Calculated properties

- manganese aluminum (MnAl) [#221]: DFT-r2SCAN (remark: doubtful) V/N 14 Å3/atom
- NbNiSi [F-43m]: DFT (LDA) V/N 14 Å3/atom
- Th-Hg compound ThHg2 [#194]: MACE-MPA-0 (machine-learned potential) (remark: doubtful: it relaxed to a cell whose proportions differ from the given one's by over 8%) softest optical mode frequency at q = 0 (negative if unstable) 42.75 cm-1
- Hf4VC5 (hafnium vanadium carbide) [#166]: DFT-PBE V/N 12 Å3/atom
- ordered W0.5Mo0.5S2, 2D form, both in-plane lattice constants changed by -0.75%: DFT-PBEsol ionization potential 5.8 eV
- Sr2ZrTiO6 (strontium zirconium titanium oxide) [#87], +3% (110) biaxial strain: rigid-ion Morse (force field) ΔE vs. the undeformed cell 20.69 meV/atom, average of the two in-plane principal stresses (tension taken as positive) 7.925 GPa
- Hg4GaVO8 (mercury gallium vanadium oxide) [#22], shear strain of +1.8% between the [001] and [010] directions: vdW-DF-C09 (remark: doubtful: the differences between the cells may be largely numerical noise or rounding) direction-averaged hole mass mh (harmonic mean) 2.565 m0
- Sr-Cd-In-Bi compound Sr2CdInBi4 [#119]: DFT (LDA) theoretical electronic band gap 0.0 eV